* cubic yttrium oxide (Ia-3), substitutional Zr on the Y site complexed with a vacancy on the O sublattice, 0 charge state, spin-1/2, at the Y site with 6 O neighbors at an average distance of 2.28 Å, near-C1 symmetry: r2SCAN on HSE06 geometries integrated spin density summed over all O sites 0.32 electrons, integrated spin density summed over all Y sites 0.52 electrons, integrated spin density summed over all Zr sites 0.15 electrons
* amorphous Ga-Zn-O with Ga:Zn = 1:1, O atom (neighbours Ga at 1.83 Å (which has 4 O), Ga at 1.87 Å (4 O), Zn at 2.07 Å (4 O)), quenched, defect-free, sample ID 6, 1 eV broadening applied, energy calibrant: measured ZnO peak: r2SCAN with a full core hole (remark: not checked against measurements; a learned potential made the glass) X-ray absorption cross section at the single peak of the oxygen K edge 1.40 Mb
* aqueous conversion of [MoO(H3SiO4)(OH)2(H2O)2] (distorted octahedral, doublet, ligand bound by 1 O, protonated at O ×3) to [MoO(H3SiO4)(OH)2(H2O)] (trigonal bipyramidal, doublet, ligand bound by 1 O, protonated at O ×3), balanced by liquid water; ligand, in any protonation state: silicate: ωB97M-V/SMD//B3LYP-D4 with no outer waters (remark: not checked against measurements) standard Gibbs free energy change at 25 °C -6.1 kJ/mol
* sinoite (disilicon dinitride oxide), substitutional Bi on the Si site, lowest-energy configuration for each charge state: DD-r2SCAN (remark: a doubtful state; not checked against measurements) charge-state -1 relaxation volume, Fermi level pinned to the valence band edge 18.2 Å^3, relaxation volume of the defect with charge -1, electron chemical potential at the CBM 8.1 Å^3, linear strain dependence of the formation energy under in-plane biaxial tension on (001), defect charge -1, Fermi level pinned at the valence band edge -340 meV/%, formation energy strain slope, uniaxial tension ∥ [100], q = -1, EF − E_VBM = 0 -214 meV/%